DFT results

An In atom (neighbours O at 2.02, 2.08, 2.20, 2.24, 2.26 and 2.49 Å; nearest metal Zn at 2.85 Å; 2.74 Å from the defect) at interstitial H (charge +1; as a hydroxyl; nearest metals Zn at 2.4 Å, Zn at 2.4 Å, Zn at 2.6 Å, Zn at 2.6 Å and In at 2.7 Å) in amorphous In-Zn-O with In:Zn = 1:5 was studied in DFT (r2SCAN) (remark: such values missed their lab check, which had only other elements; a learned potential made the glass), where its nuclear quadrupole interaction constant C_Q(¹¹⁵In) equals -339 MHz and its electric field gradient asymmetry parameter equals 0.79.